Calculated properties

compound; symmetry; method; remark; result; experimental value
UNi2B2; Pmma; DFT (r2SCAN); -; formation energy -0.36 eV/atom; -
Be2LaPt3; P6/mmm; DFT-PBE; -; magnetic moment 0.00 μB/atom; -
Cr2H4Ti; I4/mmm; DFT (r2SCAN); -; formation energy -0.20 eV/atom; -
Fe2IrO8Tc; C2; DFT (r2SCAN); -; "density 6.99 g/cm³; energy above competing phases 67 meV/atom; cohesive energy 5.16 eV/atom; states at Fermi level 0.26 per eV per atom"; -
BeOsSi; I4mm; DFT (r2SCAN); -; volume 11.3 Å³/atom; -
F6Mg4O; P63mc; DFT (r2SCAN); -; electronic permittivity by r2SCAN 2.21; -
AsNbTi2; P42/mmc; a learned potential, which relaxed it where DFT didn't; -; "volume, as a learned potential alone relaxes it 16.00 Å³ per atom; formation energy, as a learned potential alone relaxes it -0.452 eV per atom; energy above rivals, as a learned potential alone relaxes it 214 meV per atom"; -
GeLiMg; P-62m; DFT-PBE; -; formation energy -0.30 eV/atom; -
Fe3O10Sb2; C2; r²SCAN+U; -; volume 10.8 Å³/atom; -
Al3F12H6NaO2; R-3m; an optimally tuned hybrid (PBE-based); -; "calculated excess of the least direct gap over the band gap, by the optimally tuned hybrid 0.04 eV; tuned share of exact exchange at short range 48.2 %; spread of the Wannier function that it's tuned on 0.56 Å²"; -
H2MoO4Sc; Fdd2; a study of an altermagnet's splitting in HSE06 (with r²SCAN+U's k-mesh correction); -; mean altermagnetic splitting in HSE06 0.042 eV; -
CaSn2I6; R-3m; DD-RSH-CAM with spin-orbit coupling; -; calculated excess of the least direct gap over the band gap by DD-RSH-CAM 0.00 eV; -
Ruddlesden-Popper Fe2O7Sr3; -; r²SCAN+U; -; magnetic moment 0.67 μB/atom; -
MnWI5; C2221; r²SCAN+U+rVV10; -; magnetic moment 0.00 μB/atom; -
IrNb6Pt; Pm-3; DFT (r2SCAN); -; magnetic moment 0.00 μB/atom; -
CrPReRu; I-4; DFT (r2SCAN); -; magnetic moment 0.00 μB/atom; -
ε-Ag2V4O11; C2/m; r²SCAN+U; -; magnetic moment 0.00 μB/atom; -
EuPtBi; P63/mmc; DFT (r2SCAN); -; bulk modulus 61 GPa; -
KTaF6; R-3; r²SCAN0; -; formation energy -3.58 eV/atom; -
Al2Co3Na2O9; C2/m; r²SCAN+U; the magnetic order is undecided; magnetic moment 0.06 μB/atom; -
dolomite-type B2CaO6Sn; -; DFT (r2SCAN); -; "density 4.17 g/cm³; energy above competing phases -16 meV/atom; cohesive energy 6.11 eV/atom"; density 4.2 g/cm³ (nordenskiöldine, dolomite type, natural mineral)
Ag3PO4 (silver(I) phosphate); Cm; DFT (r2SCAN); -; magnetic moment 0.00 μB/atom; -
Pd2Si (palladium silicide); P-62m; a learned potential, harmonic, on a structure that the potential relaxed and DFT didn't; -; "lowest optical phonon at Γ (negative if imaginary) by a learned potential 51 cm⁻¹; highest phonon at Γ without the LO shift by a learned potential 372 cm⁻¹; lowest phonon among the waves that double the cell (negative if imaginary) by a learned potential 40 cm⁻¹; most imaginary phonon (negative, or 0 if there is none) by a learned potential 0 cm⁻¹; top of the phonon spectrum by a learned potential 426 cm⁻¹; mean phonon frequency by a learned potential 193 cm⁻¹"; -
BaBr4Pb; P21/m; r²SCAN+rVV10; -; volume 31.9 Å³/atom; -